{"formula": "gas-phase dissociative electron attachment e⁻ + Si(OMe)2(OiPr) → Si(OMe)2 + OiPr⁻", "xc": "r²SCAN-D4//ωB97X-D3(BJ)", "remark": "not checked against measurements", "0 K thermochemical limit for the reaction [eV]": 1.31}
{"formula": "gas-phase dissociative ionization e⁻ + SiH(NHtBu)2 → SiH(NHtBu) + NHtBu⁺ (rearranged) + 2 e⁻", "xc": "r²SCAN-D4//ωB97X-D3(BJ)", "remark": "not checked against measurements", "0 K thermochemical limit for the reaction [eV]": 7.57}
{"formula": "dissociative ionization of gas-phase SiCl(OH)₃ by electron impact to give Si(OH)₃⁺ + Cl + 2e⁻", "xc": "PBE0-D3(BJ)//ωB97X-D3(BJ)", "remark": "not checked against measurements", "0 K thermochemical limit for the reaction [eV]": 11.78}
{"formula": "gas-phase ion-pair formation e⁻ + Ti(NEtMe)4 → Ti(NEtMe)3⁺ (rearranged) + NEtMe⁻ + e⁻", "xc": "B2GP-PLYP-D3(BJ)//ωB97X-D3(BJ)", "remark": "not checked against measurements", "0 K thermochemical limit for the reaction [eV]": 7.98}
{"formula": "gas-phase ion-pair formation e⁻ + SnMe2(OMe)2 → SnMe(OMe)2⁺ + CH3⁻ + e⁻", "xc": "r²SCAN-D4//ωB97X-D3(BJ)", "remark": "not checked against measurements", "0 K thermochemical limit for the reaction [eV]": 9.77}
{"formula": "neutral loss of CO on electron ionization of gaseous Ru(CO)(PH₃) (products: Ru(PH₃)⁺ + CO + 2 e⁻)", "xc": "PBE0-D3(BJ)//ωB97X-D3(BJ)", "remark": "not checked against measurements; a ground state's spin is unsure", "0 K thermochemical limit for the reaction [eV]": 8.53}
{"formula": "polar dissociation of an isolated AlHCl₂ molecule to AlHCl⁺ and Cl⁻ by electron impact", "xc": "r²SCAN-D4//ωB97X-D3(BJ)", "remark": "not checked against measurements", "0 K thermochemical limit for the reaction [eV]": 8.98}
{"formula": "gas-phase dissociative electron attachment e⁻ + GaF3(NCMe) → GaF3⁻ + MeCN", "case": "NCMe: acetonitrile", "xc": "ωB97M-V//ωB97X-D3(BJ)", "remark": "not checked against measurements", "0 K thermochemical limit for the reaction [eV]": -0.70}
{"formula": "gas-phase ion-pair formation e⁻ + AlH2(OSiMe3) → AlH2⁺ + OSiMe3⁻ + e⁻", "xc": "CCSD(T)//ωB97X-D3(BJ)", "remark": "not checked against measurements", "0 K thermochemical limit for the reaction [eV]": 9.94}
{"formula": "gas-phase dissociative electron attachment e⁻ + Hf(NMe2)(OMe) → Hf(NMe2) + OCH3⁻", "xc": "CCSD(T)//ωB97X-D3(BJ)", "remark": "not checked against measurements", "0 K thermochemical limit for the reaction [eV]": 3.74}
{"formula": "dissociative ionization channel e⁻ + SnO(OH)₂ → SnO(OH)⁺ + OH + 2e⁻ (gas phase, rearranged cation)", "xc": "PBE0-D3(BJ)//ωB97X-D3(BJ)", "remark": "not checked against measurements", "0 K thermochemical limit for the reaction [eV]": 11.57}
{"formula": "gas-phase dissociative ionization e⁻ + Te(iPr)2 → Te(iPr)⁺ + iPr + 2 e⁻", "xc": "B2GP-PLYP-D3(BJ)//ωB97X-D3(BJ)", "remark": "not checked against measurements", "0 K thermochemical limit for the reaction [eV]": 10.07}